{"formula": "ZnScAlSe3Te", "sg": "P1", "xc": "WC", "electron band mass [mₑ]": 0.57}
{"formula": "Li5HF4", "sg": "#166", "xc": "DFT-r2SCAN", "electron band mass [mₑ]": 0.72}
{"formula": "Cu2ZnSiS2Te2", "sg": "#5", "xc": "r2SCAN+D4+SOC", "electron band mass [mₑ]": 0.17}
{"formula": "K5AuI4", "sg": "#139", "xc": "DFT-r2SCAN", "electron band mass [mₑ]": 0.66}
{"formula": "Mg3CdZn2O6", "sg": "#156", "xc": "DFT-r2SCAN", "electron band mass [mₑ]": 0.37}
{"formula": "RbBaSb", "sg": "#129", "xc": "DFT-r2SCAN", "electron band mass [mₑ]": 0.29}
{"formula": "ordered Mg0.2Cd0.4Hg0.4S", "sg": "#44", "xc": "DFT-PBEsol", "electron band mass [mₑ]": 0.09}
{"formula": "ordered PbHf0.5Ti0.5O3", "sg": "#8", "xc": "SCAN+rVV10", "electron band mass [mₑ]": 0.38}
{"formula": "Na3H2At", "sg": "#139", "xc": "DFT-PBEsol", "electron band mass [mₑ]": 0.45}
{"formula": "CaSn2Se3", "sg": "P-3m1", "xc": "MS0", "electron band mass [mₑ]": 0.18}
{"formula": "Pb2SnSTe2", "sg": "#164", "xc": "DFT-r2SCAN", "electron band mass [mₑ]": 0.15}
{"formula": "Na2InAsIBr5", "sg": "P1", "xc": "DFT-r2SCAN", "remark": "doubtful", "electron band mass [mₑ]": 0.77}
{"formula": "Cd3PbSeTe3", "sg": "#160", "xc": "vdW-DF2", "electron band mass [mₑ]": 0.18}
{"formula": "LiRbTe", "sg": "#216", "xc": "DFT-r2SCAN", "electron band mass [mₑ]": 0.30}
{"formula": "ordered Mg1.25Cd0.75C", "sg": "#215", "xc": "HISS", "electron band mass [mₑ]": 0.13}
{"formula": "BaPtF6 (barium hexafluoroplatinate)", "sg": "#166", "xc": "revTPSS", "remark": "doubtful", "electron band mass [mₑ]": 1.62}
{"formula": "BaZnOSe", "sg": "P3m1", "xc": "DFT (LDA)", "electron band mass [mₑ]": 0.18}
{"formula": "ScAl2N3", "sg": "#119", "xc": "DFT-PBEsol", "electron band mass [mₑ]": 0.46}
{"formula": "CsPtO6I", "sg": "#149", "xc": "r2SCAN+D3(BJ)-ATM", "electron band mass [mₑ]": 1.56}
{"formula": "ScLiO2", "sg": "#194", "xc": "MS0", "electron band mass [mₑ]": 0.59}
{"formula": "AlBPSb", "sg": "P3m1", "xc": "TASK", "electron band mass [mₑ]": 0.26}
{"formula": "AuCoS2", "sg": "P63/mmc", "xc": "r2SCAN+rVV10", "electron band mass [mₑ]": 0.53}
{"formula": "LiBaOH", "sg": "P4/nmm", "xc": "DFT-PBEsol", "electron band mass [mₑ]": 0.47}
{"formula": "Ba3HfTi2O9", "sg": "P-3m1", "xc": "r2SCAN+D3(BJ)-ATM", "electron band mass [mₑ]": 0.69}
{"formula": "ordered AlAs0.6Sb0.4", "sg": "#160", "xc": "DFT (LDA)", "electron band mass [mₑ]": 0.10}
{"formula": "In2Al5P3As4", "sg": "#160", "xc": "DFT-r2SCAN", "electron band mass [mₑ]": 0.34}
{"formula": "MgCd2STe2", "sg": "#5", "xc": "DFT-PBEsol", "electron band mass [mₑ]": 0.08}
{"formula": "Hf2HgI2Br2", "sg": "#12", "xc": "r2SCAN+rVV10", "remark": "doubtful", "electron band mass [mₑ]": 0.58}
{"formula": "LuBi3O4Br4", "sg": "#107", "xc": "HSE06+D3(BJ)", "electron band mass [mₑ]": 0.29}
{"formula": "NaRbBi2S4", "sg": "C2", "xc": "DFT-r2SCAN", "electron band mass [mₑ]": 0.46}
{"formula": "CsHgInF6", "sg": "P312", "xc": "DFT (LDA)", "electron band mass [mₑ]": 0.67}
{"formula": "NaCaLaH6", "sg": "#143", "xc": "TASK", "remark": "doubtful", "electron band mass [mₑ]": 1.29}